[HISS+SOC] monoclinic Al2CuNiPt (Cm, no. 8): cell volume per atom = 14 A^3/atom
[DFT-LDA] tetragonal YSbV2O8 (I-4m2, no. 119): theoretical energy gap = 2.1 eV
[HSE06+D3(BJ)] AsSe5F (P1) (remark: doubtful): average electron effective mass = 0.73 m_0
[DFT (PBEsol)] trigonal Al2GaPSb2 (P3m1, no. 156): formation energy from the elements = -0.2 eV/atom
[DFT (PBEsol)] CrB-type vanadium monoboride, [010] axis strained by -2.4%, remaining dimensions unchanged (remark: without LO-TO splitting): highest optical phonon frequency at Γ = 807 cm^-1
[DFT (PBEsol)] hexagonal Zn5Mg (P-6m2, no. 187): ρλ along the c-axis = 10.57 10⁻¹⁶ Ω m²
[r2SCAN meta-GGA] trigonal Al6P3AsSb2 (P3m1, no. 156): orientationally averaged effective hole mass (harmonic average) = 0.303 m_0
[r2SCAN meta-GGA] monoclinic ordered Mg0.6Zn0.4S (C2/m, no. 12): theoretical energy gap = 1.7 eV
[PET-OMAD-S (machine-learned potential)] AuCuIn2Se4 (I-4): cell volume per atom = 26 A^3/atom
[PET-OMat-S (machine-learned potential)] orthorhombic GaRuSc (Imma, no. 74) (remark: without LO-TO splitting): highest optical phonon frequency at Γ = 323 cm^-1
[HSE06 hybrid DFT] rhombohedral AgK4RbSb2 (R-3m, no. 166): ρ_calc = 3.191 g/cc, mean NN distance = 3.279 Å, unit-cell parameter a = 6.023 Å, lattice parameter c = 29.48 Å, mean distance d_avg of the 2 nearest atoms from the Ag site = 2.681 Å
[HSE06 hybrid DFT] Hf2SnAs3 (P-4m2), on the lattice of Hf2GeAs3: density of states N(E) averaged over approximately E_F ± 0.2 eV = 0.214 states/eV per atom
[PET-OMAD-S (machine-learned potential)] RuB (P-6m2), -2% biaxial strain in the (10-10) plane: E_strained − E_unstrained = 16.18 meV atom⁻¹, half-trace of the in-plane stress tensor (compression negative) = -12.35 GPa
[LC-ωPBE] tetragonal Ga2PBi (P-4m2, no. 115): theoretical E_g^dir = 4.114 eV
[PET-OMat-S (machine-learned potential)] orthorhombic Tl2BaSe4 (Cccm, no. 66): K_0 = 22 GPa
[DFT (PBEsol)] tetragonal ordered TaGe0.5Si1.5 (P4/nmm, no. 129): density of states N(E) averaged over approximately E_F ± 0.4 eV = 0.280 states/eV per atom, Hill shear modulus = 149.1 GPa, Young's modulus E in the Hill approximation = 352.8 GPa, c11 = 423.3 GPa, c12 = 5.50 GPa, c13 = 103.5 GPa